Q: What does DFT-PBEsol give for Pb3Ge5 (Amm2) (+2.25% equibiaxial strain in (010), other strain components zero)?
A: The electronic density of states near the Fermi level (within about 0.2 eV) is 0.251 states/eV per atom, the E_strain is 8.688 meV atom⁻¹ and the mean in-plane stress (negative in compression) is 1.917 GPa.

Q: What does DFT-PBEsol give for rhodium monoarsenide (P6_3/mmc)?
A: The electronic density of states near the Fermi level (within about 0.2 eV) is 0.582 states/eV per atom and the avg. Fermi velocity v_F is 5.921 10⁵ m/s.

Q: What does DFT (LDA) give for Nb2Ta (C2/m) (+1.5% strain applied along the [100] axis)?
A: The electronic density of states near the Fermi level (within about 0.2 eV) is 1.387 states/eV per atom, the avg. Fermi velocity v_F is 4.798 10⁵ m/s, the E_strain is 1.035 meV atom⁻¹ and the stress along the uniaxial loading direction (positive for tension) is 1.546 GPa.

Task: estimate the r2SCAN+SOC result for AlZr2Sn (I4/mmm).
Answer: electronic density of states near the Fermi level (within about 0.2 eV) 0.539 states/eV per atom and avg. Fermi velocity v_F 6.066 10⁵ m/s